First-principles data

Compound  Space group  Theory  Volume [Å³/atom]
C2NCl5  P21/m  r2SCAN+D4  22.9